Calculated properties

At the rVV10 level, ordered InSbS1.5Se1.5 (space group R3m) shows a hole effective mass (harmonic mean over directions) of 0.682 m₀.
According to HSE, BaZnBO3F (space group P-6) (+3% (11-20) biaxial strain) has a calculated minimum direct band gap of 5.799 eV.
At the r2SCAN+rVV10 level, Hf3Ru2Ir (space group P4/mmm) (remark: doubtful: it includes the strain energy of another functional's geometry) shows a formation energy from the elements of -0.93 eV/atom.
At the LDA level, Nb4W (space group R-3m) shows a N(E) within ~0.2 eV of E_F of 1.085 states/eV per atom.
At the r2SCAN+SOC level, ZrAuZn4 (space group P6/mmm) (+1.6% biaxial strain in the (11-20) plane, other dimensions held) shows a N(E) within ~0.2 eV of E_F of 0.397 states/eV per atom.
At the HSE level, Rb3CdH5 (space group I4/mcm) (+1.6% (001) biaxial strain) shows a calculated energy gap of 4.17 eV.
At the HSE level, Ta2V2CN (space group P-3m1) shows a wavenumber of the lowest-lying optical phonon at the Brillouin zone centre (negative if imaginary) of 82.64 1/cm.
According to PET-OMAD-S (machine-learned potential), AlSc4InN6 (space group P3m1) has a wavenumber of the lowest-lying optical phonon at the Brillouin zone centre (negative if imaginary) of 89.82 1/cm, a direction-averaged lattice contribution to the thermal conductivity at 300 K of 10.15 W/mK, a κ_ph(300 K) perpendicular to the c axis of 11.29 W/mK, a lattice thermal conductivity parallel to c (300 K) of 7.877 W/mK and a Tr(κ_L)/3 at 300 K with zero isotopic mass variance of 10.16 W/mK.